Computed values

We ran DFT (r2SCAN) on V12Ga3Si (No. 47) and found that its vanadium 3d occupation number per atom is 4.0, its occupied V 3d band centre relative to EF is -1.51 eV, its gallium 4s occupation number per atom is 1.2, its occupied Ga 4s band centre relative to EF is -7.29 eV, its gallium 4p occupation number per atom is 2.8 and its occupied Ga 4p band centre relative to EF is -2.83 eV.